DFT results

| Formula | Symmetry | Functional | Density [g/cm³] | Energy above competing phases [meV/atom] | Cohesive energy [eV/atom] |
|---|---|---|---|---|---|
| ScCo2YO6 | P31m | DFT (r2SCAN) | 5.10 | 128 | 5.94 |